First-principles data

Task: estimate the r²SCAN+rVV10 result for BaMg2BiSb (barium magnesium bismuth antimonide) [P3m1].
Answer: average electron effective mass 0.35 mₑ

Q: What does r²SCAN+rVV10 give for C11H14O3 [P1]?
A: The average electron effective mass is 1.90 mₑ.